Calculations on F2 adsorbed on amorphous SiO2 with 4.1 OH per nm² (coverage 0.69 per nm², reacted: split into F (on Si) and OHF (with OH from the surface, unbound), 1 F-F bond opened) with ωB97M-V//r2SCAN+rVV10 (remark: the same calculation in r2SCAN+rVV10 missed its lab check; one small patch, and a learned potential made the glass; the surface is metastable, as it has a lower form; other products may be lower) yield a reactive adsorption energy from the gas (negative if exothermic) of -2.03 eV.
Calculations on SiF4 adsorbed on bare Si(100), with buckled dimers (p(2×2)) (coverage 0.85 per nm², reacted: split into SiF3 (on Si) and F (on Si), 1 Si-F bond opened) with ωB97M-V//r2SCAN+rVV10 (remark: the same calculation in r2SCAN+rVV10 missed its lab check; other products may be lower) yield a reactive adsorption energy from the gas (negative if exothermic) of -1.89 eV.